Simulation summary

| crystal | system | method | remark | isotropic ¹¹⁵In hyperfine coupling a [MHz] | axial ¹¹⁵In hyperfine coupling b (A∥ = a + 2b) [MHz] |
|---|---|---|---|---|---|
| c-In<sub>2</sub>O<sub>3</sub> | interstitial O neighboring Hf substituting for In, charge 0, spin 1/2, on the In site with 6 O at a mean 2.19 Å, about C1 symmetry, nucleus: In with 6 O at 2.13 to 2.27 Å, 3.11 Å from the atom with the most spin | HSE | this charge is never the stable one; the isotropic part lacks core polarization | -46.7 | -1.30 |